Simulation summary

Compound & Space group & Case & Method & Cleavage energy [J/m²] \\
\hline
silver ruthenium bromide Ag2RuBr6 & R-3 & freestanding sheet, N = 2 layers & rVV10 & 0.36 \\
ordered Hf0.6Zr0.4S0.8Se1.2 & Cm & freestanding sheet, 1L & rVV10 & 0.38 \\
GeSnTe3 & P-31m & freestanding sheet, N = 2 layers & rVV10 & 0.45 \\
ordered Hf0.6Ti0.4Se2 & C2/m & freestanding sheet, 1L & HSE06+D3 & 0.26 \\
ordered Hf0.5Zr0.25Ti0.25Se2 & P2/m & freestanding sheet, N = 2 layers & HSE06+D3 & 0.27 \\
HfS4Sb & C2/m & freestanding sheet, 1L & r2SCAN+D3(BJ) & 0.30 \\
stibnite Sb2S3 & Pnma & sheet, 1 layer & r2SCAN+D3(BJ) & 0.47 \\
tin zinc oxide Sn2ZnO3 & Pmmn & freestanding sheet, N = 2 layers & rVV10 & 0.39 \\
ordered InTe0.5Se0.5 & P-3m1 & freestanding sheet, 1L & MACE-MPA-0+D3(BJ) (machine-learned potential) & 0.30 \\
ordered HfS1.5Te0.5 & C2/m & freestanding sheet, N = 3 layers & HSE06+D3 & 0.26 \\
AuPS2 & Pm & freestanding sheet, N = 2 layers & LDA & 0.27 \\
ordered Sb2S0.5Te2.5 & Cm & freestanding sheet, N = 2 layers & HSE06+D3 & 0.26 \\
Bi5SbS2Te7 & Cm & sheet, 1 layer & MACE-MPA-0+D3(BJ) (machine-learned potential) & 0.44 \\
S2Se2SnZr & Pmn21 & freestanding sheet, 1L & rVV10 & 0.36 \\
magnesium lead iodide MgPb2I6 & C2/m & freestanding sheet, 1L & MACE-MPA-0+D3(BJ) (machine-learned potential) & 0.18 \\
hafnium tin selenide Hf2Sn3Se10 & C2/m & freestanding sheet, 1L & r2SCAN+D3(BJ) & 0.30 \\
Zr3TaSe8 & C2/m & sheet, 2 layers & r2SCAN+D3(BJ) & 0.40 \\
Sb6S4Se2Te3 & Cm & sheet, 1 layer & rVV10 & 0.39 \\
ordered Hf0.75Ti0.25SSe & Pm & freestanding sheet, N = 2 layers & rVV10 & 0.41 \\
hafnium zirconium vanadium sulfide HfZrVS6 & R3 & freestanding sheet, N = 2 layers & rVV10 & 0.42 \\
Ni3GaTe2 & P63/mmc & sheet, 2 layers & r2SCAN+rVV10 & 0.47 \\
S3SeTaW & Pm & freestanding sheet, N = 3 layers & rVV10 & 0.50 \\
PtS2Se2Ta & Cm & freestanding sheet, N = 3 layers & r2SCAN+D3(BJ) & 0.47 \\
Bi2Se2Te & R3m & sheet, 2 layers & PET-OMat-S+D3(BJ) (machine-learned potential) & 0.39 \\
niobium cobalt telluride NbCoTe2 & P3m1 & freestanding sheet, N = 2 layers & r2SCAN+D3(BJ) & 0.54 \\
GeS & P3m1 & sheet, 1 layer & r2SCAN+rVV10 & 0.26 \\
4H-silver iodide & P63mc & freestanding sheet, N = 3 layers & r2SCAN+D3(BJ) & 0.25 \\
hafnium zirconium tantalum sulfide HfZrTaS6 & Cm & freestanding sheet, N = 2 layers & r2SCAN+D3(BJ) & 0.39 \\
STeW & Imm2 & freestanding sheet, N = 2 layers & r2SCAN+D3(BJ) & 0.48 \\
BiNO4 & Aem2 & freestanding sheet, N = 2 layers & rVV10 & 0.33 \\
vanadium(III) chloride & C2/m & freestanding sheet, N = 2 layers & rVV10 & 0.28 \\
CdI2-type hafnium ditelluride & - & freestanding sheet, N = 2 layers & rev-vdW-DF2 & 0.37 \\